The point defect Hᵢ in HfInIr₂ (space group #139) was studied in r²SCAN, where its binding energy of one added H atom equals -0.48 eV, its volume that one added H atom takes up equals 2.6 Å³ and its change of the cell's net moment with one H atom added equals 0.00 μB.